DFT results

Compound  Case  Functional  Remark  Reaction energy (final less initial state) [eV]
unsaturated Si bond on an Si atom bonded to one Ge, one O and one Si near the interface of HfO<sub>2</sub>/SiO<sub>2</sub> on Si<sub>0.75</sub>Ge<sub>0.25</sub>(001) with the in-plane lattice constant of Si  0.6 Å into the Si0.75Ge0.25 from interface 1, the upper (001) face of Si0.75Ge0.25 against SiO2, total charge 0, reaction: Si• + HCl → Si-Cl + H  RPBE  one path at one site in one model; the molecule starts bonded to another atom; the released atom ends up bonded, not free; an end point may not be fully relaxed; the products have a lower arrangement; not checked against measurements  0.88
ordinary oxygen site in the vicinity of the interface of amorphous SiO<sub>2</sub> on amorphous InGaZnO<sub>4</sub>, model #2  4.2 Å into the amorphous InGaZnO4 from interface 1, total charge +1, reaction: O-H → H on another O, sought towards the channel's middle  HISS  one path at one site in one model; an end point may not be fully relaxed; not checked against measurements  -0.77
O vacancy near the interface of monoclinic-phase HfO<sub>2</sub>(001) on an amorphous SiO<sub>2</sub> layer  0.2 Å into the monoclinic HfO2 from interface 1, total charge +1, reaction: H in the O vacancy → the vacancy + H on a nearby anion  hybrid DFT (HSE06)  one path at one site in one model; an end point may not be fully relaxed; the path dips below its start; not checked against measurements  1.52
regular Si-O bond near the interface of orthorhombic Hf0.5Zr0.5O2(100) on amorphous SiO2  0.6 Å into the amorphous SiO2 from interface 1, total charge 0, reaction: among the atoms of Si-O + H2O, a step that breaks Hf-O, Hf-O and O-H and forms Hf-O and O-H  DFT (r2SCAN)  one path at one site in one model; not checked against measurements  1.48
regular As-As bond near the Al<sub>2</sub>O<sub>3</sub>/As-terminated In<sub>0.5</sub>Ga<sub>0.5</sub>As(001) interface  1.2 Å into the In0.5Ga0.5As from interface 1, the upper As-terminated (001) face of In0.5Ga0.5As against Al2O3, total charge +1, reaction: among the atoms of As-H-As, a step that breaks As-As and As-H and forms As-As, O-H and Al-O  DFT (r2SCAN)  one path at one site in one model; the products have a lower arrangement; not checked against measurements  2.08
a regular In-O bond near the interface of amorphous Al2O3 on amorphous InGaZnO4  3.3 Å into the amorphous InGaZnO4 from interface 2, total charge 0, reaction: In-O + HF → In-F + H-O  r²SCAN+rVV10  one path at one site in one model; the start was held apart, and is no minimum; the start is hardly a minimum; the path dips below its start; not checked against measurements  -0.75
oxygen vacancy close to the Si(001)–SiO<sub>2</sub> interface in structural model 2  0.3 Å into the amorphous SiO2 from interface 1, total charge +1, reaction: among the atoms of Si-H-Si, a step that breaks Si-H and forms Si-Si and O-H  hybrid DFT (HSE06)  one path at one site in one model; not checked against measurements  0.90
Si₂O≡Si• centre near the interface of SiO<sub>2</sub> on Si<sub>0.75</sub>Ge<sub>0.25</sub>(001) pseudomorphically strained to Si  0.7 Å into the Si0.75Ge0.25 from interface 2, total charge 0, reaction: Si• + H2O → Si-OH + H  LC-ωPBE  one path at one site in one model; the released atom ends up bonded, not free; an end point may not be fully relaxed; the path dips below its start; not checked against measurements  -1.02
host Hf-O bond close to the interface of an amorphous HfO<sub>2</sub> film on amorphous InGa<sub>3</sub>Zn<sub>2</sub>O<sub>8</sub>  3.0 Å into the amorphous HfO2 from interface 1, total charge 0, reaction: Hf-O + H2O → Hf-OH + H-O  hybrid DFT (HSE06)  one path at one site in one model; an end point may not be fully relaxed; may include a change elsewhere in the stack; the path dips below its start; the reactants have a lower arrangement; the products have a lower arrangement; not checked against measurements  0.31
oxygen vacancy near the interface of silicon (001) with Si<sub>4</sub>O<sub>5</sub>N<sub>2</sub>  0.8 Å into the amorphous Si4O5N2 from interface 1, total charge 0, reaction: among the atoms of Si-Si + H2, a step that breaks H-H and forms Si-H and Si-H  RPBE  one path at one site in one model; not checked against measurements  -1.86
regular O atom near the interface of amorphous SiO2 on β-Ga2O3(-201)  5.8 Å into the amorphous SiO2 from interface 2, total charge +1, reaction: among the atoms of O-H, a step that breaks O-H and forms O-H  hybrid DFT (HSE06)  one path at one site in one model; not checked against measurements  0.32
silicon dangling bond back-bonded to three silicon atoms near the interface of Si<sub>2</sub>N<sub>2</sub>O with Si(001)  1.0 Å into the Si from interface 2, total charge 0, reaction: Si• + HF → Si-F + H  hybrid DFT (HSE06)  one path at one site in one model; the released atom ends up bonded, not free; an end point may not be fully relaxed; not checked against measurements  -0.45
an N dangling bond (backed by three Ga) near the interface of Si3N4 on the polar faces of GaN  0.9 Å into the GaN from interface 2, the N face, (000-1), of GaN against Si3N4, total charge 0, reaction: N• + H2 → N-H + H  HISS  one path at one site in one model; the released atom ends up bonded, not free; an end point may not be fully relaxed; the path dips below its end; not checked against measurements  -0.59
germanium dangling bond back-bonded to three germanium atoms near the interface of HfO<sub>2</sub> with Ge(001)  0.7 Å into the Ge from interface 2, the lower (001) face of Ge against HfO2, total charge +1, reaction: Ge-H + H on an anion → bare Ge + H2  hybrid DFT (HSE06)  one path at one site in one model; the end was held apart, and is no minimum; the H2 is bound to the site; not checked against measurements  2.43
host Al-O bond close to the interface of an amorphous Al<sub>2</sub>O<sub>3</sub> film on amorphous InGaZn<sub>4</sub>O<sub>7</sub>  2.9 Å into the amorphous Al2O3 from interface 1, total charge 0, reaction: Al-O + H2O → Al-OH + H-O  RPBE  one path at one site in one model; the bonds that change differ from those named; not checked against measurements  0.59
dangling bond of N3≡Si• type near the Si<sub>3</sub>N<sub>4</sub> interface with both polar faces of Al<sub>0.25</sub>Ga<sub>0.75</sub>N  5.1 Å into the amorphous Si3N4 from interface 2, the N face, (000-1), of Al0.25Ga0.75N against Si3N4, total charge 0, reaction: Si• + HF → Si-F + H  r²SCAN+rVV10  one path at one site in one model; the start was held apart, and is no minimum; the path dips below its start; not checked against measurements  -0.42
regular near-interface Ge-Ge bond in a nitrided-GeO<sub>2</sub>/Ge(001) stack  1.1 Å into the Ge from interface 2, total charge 0, reaction: among the atoms of Ge-Ge + HF, a step that breaks Ge-Ge and F-H and forms Ge-H, Ge-H and Ge-F  HISS  one path at one site in one model; not checked against measurements  0.79
a Si dangling bond (backed by two Si and one O) near the interface of HfO2 on Si(001)  0.4 Å into the Si from interface 1, the upper (001) face of Si against HfO2, total charge +1, reaction: among the atoms of Si-H + H in a bond of the channel, a step that breaks Si-H, Si-O and Si-H and forms Si-Si, Si-H, O-H and Hf-O  hybrid DFT (HSE06)  one path at one site in one model; not checked against measurements  0.79
a C dangling bond (backed by three Si, a C adatom over a second-layer C) near the interface of nitrided SiO2 on the polar faces of 4H-SiC  0.5 Å into the amorphous SiO2 from interface 1, the Si face, (0001), of 4H-SiC against nitrided SiO2, total charge +1, reaction: C-H + H on an anion → bare C + H2  HISS  one path at one site in one model; the bonds that change differ from those named; an end point may not be fully relaxed; the path dips below its start; the reactants have a lower arrangement; the same calculation in HSE06 missed its lab check  0.25
an O vacancy near the interface of amorphous Al2O3 on amorphous InGa3Zn2O8  1.9 Å into the amorphous Al2O3 from interface 2, total charge +1, reaction: H in the O vacancy → the vacancy + H on a nearby anion  hybrid DFT (HSE06)  one path at one site in one model; not checked against measurements  1.81
host Hf-O bond close to the interface of an amorphous HfO<sub>2</sub> film on amorphous InGaZn<sub>4</sub>O<sub>7</sub>  1.7 Å into the amorphous HfO2 from interface 2, total charge 0, reaction: among the atoms of Hf-O + HF, a step that breaks In-F, Zn-F, Hf-O, Hf-O and O-H and forms Zn-O, O-H, Hf-F and Hf-F  r²SCAN+rVV10  one path at one site in one model; may include a change elsewhere in the stack; not checked against measurements  0.97
Si dangling bond (backed by two O and one Ge) near the interface of SiO2 on Ge(001)  1.1 Å into the amorphous SiO2 from interface 2, total charge 0, reaction: Si-H → bare Si + H in a nearby bond  hybrid DFT (HSE06)  one path at one site in one model; this method missed its lab check  2.51
Si dangling bond with two Si and one O back bonds near the interface of Si(001) with a HfO<sub>2</sub>/SiO<sub>2</sub> stack  0.5 Å into the Si from interface 4, the lower (001) face of Si against SiO2, total charge 0, reaction: Si-H → bare Si + H on a nearby anion  RPBE  one path at one site in one model; the end is hardly a minimum; the products have a lower arrangement; the same calculation in HSE06 missed its lab check  2.34
an O vacancy near the interface of amorphous HfO2 on amorphous Al2O3  0.9 Å into the amorphous HfO2 from interface 1, total charge 0, reaction: among the atoms of the O vacancy + H2, a step that breaks Hf-H, Hf-H and Al-H and forms Hf-H, Hf-H and Al-H  hybrid DFT (HSE06)  one path at one site in one model; not checked against measurements  0.00
O-vacancy defect near the interface of an amorphous HfO<sub>2</sub> film on amorphous InGaZnO<sub>4</sub>  6.7 Å into the amorphous InGaZnO4 from interface 2, total charge 0, reaction: the O vacancy + H2 → 2 H on its cations  hybrid DFT (HSE06)  one path at one site in one model; may include a change elsewhere in the stack; the reactants have a lower arrangement; the products have a lower arrangement; not checked against measurements  -0.27
host Si-O bond close to the interface of an amorphous La<sub>2</sub>O<sub>3</sub> film on amorphous SiO<sub>2</sub>  2.7 Å into the amorphous SiO2 from interface 1, total charge 0, reaction: Si-O + a free H atom → Si• + H-O  hybrid DFT (HSE06)  one path at one site in one model; an end point may not be fully relaxed; may include a change elsewhere in the stack; the path dips below its end; not checked against measurements  -0.29
oxygen vacancy near the interface of germanium (001) with Al<sub>2</sub>O<sub>3</sub>  0.4 Å into the amorphous Al2O3 from interface 1, the upper (001) face of Ge against Al2O3, total charge 0, reaction: among the atoms of the O vacancy + H2, a step that breaks Ge-H, Ge-H and Al-O and forms Ge-H, Ge-H, Ge-O, O-Al, Al-O and Al-H  r²SCAN+rVV10  one path at one site in one model; not checked against measurements  0.41
an O vacancy near the interface of amorphous HfO2 on amorphous In3GaZn2O8  2.9 Å into the amorphous In3GaZn2O8 from interface 1, total charge +2, reaction: H in the O vacancy + H on a nearby anion → the vacancy + H2  DFT (r2SCAN)  one path at one site in one model; an end point may not be fully relaxed; not checked against measurements  0.23
O-vacancy defect near the interface of an amorphous Al<sub>2</sub>O<sub>3</sub> film on amorphous In<sub>3</sub>GaZn<sub>2</sub>O<sub>8</sub>  1.4 Å into the amorphous Al2O3 from interface 2, total charge +2, reaction: H in the O vacancy + H on a nearby anion → the vacancy + H2  hybrid DFT (HSE06)  one path at one site in one model; the reactants have a lower arrangement; the products have a lower arrangement; not checked against measurements  0.80
N-Ga3 dangling bond near the polar GaN/SiO<sub>2</sub> interfaces  0.8 Å into the GaN from interface 2, the N face, (000-1), of GaN against SiO2, total charge 0, reaction: N• + H2 → N-H + H  LC-ωPBE  one path at one site in one model; not checked against measurements  -0.57
O-vacancy defect near the interface of an amorphous ZrO<sub>2</sub> film on amorphous Al<sub>2</sub>O<sub>3</sub>  1.8 Å into the amorphous ZrO2 from interface 1, total charge +1, reaction: H in the O vacancy → the vacancy + H on a nearby anion  HISS  one path at one site in one model; an end point may not be fully relaxed; the path dips below its start; the products have a lower arrangement; not checked against measurements  3.14
V_O near the a-Al<sub>2</sub>O<sub>3</sub>/bixbyite-In<sub>2</sub>O<sub>3</sub>(001) interface  1.1 Å into the amorphous Al2O3 from interface 2, total charge 0, reaction: the O vacancy + H2 → 2 H on its cations  r²SCAN+rVV10  one path at one site in one model; an end point may not be fully relaxed; may include a change elsewhere in the stack; not checked against measurements  -1.21